DFT results

HSE06 run on TaNi3 (R-3m), (0001) surface, 19.2 Å film finished: mean density of states in a window of roughly ±0.2 eV centred on E_F = 0.258 states/eV per atom
r2SCAN run on TaRu, thin film exposing the (010) face, approximately 10 Å thick, with Co on the outermost Ru sites finished: mean density of states in a window of roughly ±0.2 eV centred on E_F = 0.594 states/eV per atom, spin polarization ratio near the Fermi energy = -6.95 %, largest local magnetic moment (spin contribution) = 1.559 μB
LDA run on tetragonal BaCa (P4/nmm, no. 129) finished: mean density of states in a window of roughly ±0.2 eV centred on E_F = 1.252 states/eV per atom, average electron speed at the Fermi level = 2.076 10⁵ m/s
PBEsol run on V2MoMn, (110) film, about 8 Å thick, with Fe for the outermost Mn finished: mean density of states in a window of roughly ±0.2 eV centred on E_F = 1.025 states/eV per atom, spin polarization ratio near the Fermi energy = -2.30 %
PBEsol run on tetragonal Cs₂TcBr₄I₂ (I4/mmm, no. 139), (100) face, 7.8 Å thin film finished: mean density of states in a window of roughly ±0.2 eV centred on E_F = 1.409 states/eV per atom
r2SCAN run on tetragonal Sc₅Zn₄Al (P4/mmm, no. 123), (101) face, 6.5 Å thin film finished: mean density of states in a window of roughly ±0.2 eV centred on E_F = 0.860 states/eV per atom
vdW-DF run on cubic SrPdSi (P2₁3, no. 198), (001) face, 13.0 Å thin film finished: mean density of states in a window of roughly ±0.2 eV centred on E_F = 0.491 states/eV per atom
PBEsol run on orthorhombic Ag₃In (Pmmn, no. 59), (100) face, 4.7 Å thin film finished: mean density of states in a window of roughly ±0.2 eV centred on E_F = 0.440 states/eV per atom
HSE06 run on trigonal Mn₂Ga₂Ge (P-3m1, no. 164), (10-10) face, 7.1 Å thin film finished: mean density of states in a window of roughly ±0.2 eV centred on E_F = 0.261 states/eV per atom, spin polarization ratio near the Fermi energy = -1.85 %, largest local magnetic moment (spin contribution) = 3.914 μB
r2SCAN run on tetragonal Mn₈Co (I4/mmm, no. 139) (remark: not the ground state; doubtful) finished: mean density of states in a window of roughly ±0.2 eV centred on E_F = 1.469 states/eV per atom, Voigt–Reuss–Hill shear modulus = 130.6 GPa, E_Hill = 343.4 GPa, elastic constant C11 = 523.2 GPa, elastic constant C12 = 141.1 GPa, elastic constant C13 = 260.4 GPa
r²SCAN+SOC run on tetragonal CaIrP (I4₁md, no. 109), (110) face, 11.7 Å thin film finished: mean density of states in a window of roughly ±0.2 eV centred on E_F = 0.348 states/eV per atom
HSE06 run on Fe4Al3, (001) film, about 10 Å thick ({100} on the underlying cubic axes) finished: mean density of states in a window of roughly ±0.2 eV centred on E_F = 0.282 states/eV per atom, spin polarization ratio near the Fermi energy = -12.39 %, largest local magnetic moment (spin contribution) = 2.837 μB
LDA run on La6CN2 (P-1), (110) surface, 12.4 Å film (remark: doubtful: the cells may differ in a second way, such as a distortion that only some of them made, so their differences needn't come from the stated change) finished: mean density of states in a window of roughly ±0.2 eV centred on E_F = 1.048 states/eV per atom
AM05 run on W2MoCo3 (Pmm2) finished: mean density of states in a window of roughly ±0.2 eV centred on E_F = 1.159 states/eV per atom
WC run on cubic Cu₃Si (tricopper silicide) (Pm-3m, no. 221), (311) face, 9.7 Å thin film (remark: doubtful) finished: mean density of states in a window of roughly ±0.2 eV centred on E_F = 0.329 states/eV per atom
r2SCAN run on YNi₂Ga, thin film exposing the (11-20) face, ≈12-Å-thick layer with the outermost Ga substituted by Sn, indices in the ordered crystal's lattice basis finished: mean density of states in a window of roughly ±0.2 eV centred on E_F = 0.648 states/eV per atom
r2SCAN run on Ta4CoSi (I422), (100) surface, 12.2 Å film finished: mean density of states in a window of roughly ±0.2 eV centred on E_F = 0.791 states/eV per atom
PBEsol+SOC run on half-Heusler ScPtSn, (110) face, 11.2 Å thin film finished: mean density of states in a window of roughly ±0.2 eV centred on E_F = 0.756 states/eV per atom
HSE06 run on tetragonal Nb₅S₄ (I4/m, no. 87), (101) face, 6.2 Å thin film finished: mean density of states in a window of roughly ±0.2 eV centred on E_F = 0.360 states/eV per atom
r2SCAN run on Sr2Zn3 (Cmce), (110) surface, 9.9 Å film finished: mean density of states in a window of roughly ±0.2 eV centred on E_F = 0.620 states/eV per atom
LDA run on hexagonal Mn₃Sn (P6₃/mmc, no. 194), (0001) face, 8.5 Å thin film finished: mean density of states in a window of roughly ±0.2 eV centred on E_F = 1.589 states/eV per atom, spin polarization ratio near the Fermi energy = 22.85 %, largest local magnetic moment (spin contribution) = 2.332 μB
HISS run on rhombohedral AgCuNiSn (R-3m, no. 166), (10-10) face, 6.3 Å thin film finished: mean density of states in a window of roughly ±0.2 eV centred on E_F = 0.351 states/eV per atom
r2SCAN run on ScMnSi (P4/nmm), (100) surface, 5.6 Å film finished: mean density of states in a window of roughly ±0.2 eV centred on E_F = 0.542 states/eV per atom, spin polarization ratio near the Fermi energy = -12.13 %, largest local magnetic moment (spin contribution) = 3.223 μB
BEEF-vdW run on hexagonal CaVB₄ (P6/mmm, no. 191), (11-20) face, 7.6 Å thin film finished: mean density of states in a window of roughly ±0.2 eV centred on E_F = 0.335 states/eV per atom